Simulation summary

Cd3Zn3Se5Te in #156 by WC => average electron effective mass 0.07 mₑ
NbZr2C2 in Immm by GGA-PBEsol => formation energy per atom -0.7 eV atom⁻¹
LiAu2Al in #225 by r²SCAN => DOS near E_F (about ±0.2 eV) 0.237 states/eV per atom, avg. Fermi velocity v_F 13.46 10⁵ m/s
Sc2Hf5ZrN8 in #139 by HSE => DOS near E_F (about ±0.4 eV) 0.233 states/eV per atom